First-principles data

| crystal | space group | method | remark | formation energy [eV/atom] |
|---|---|---|---|---|
| Zr3RhCu2Al3 | No. 189 | WC | doubtful: it includes the strain energy of another functional's geometry | -0.59 |
| MgNi6As4 | No. 187 | DFT-PBEsol | - | -0.35 |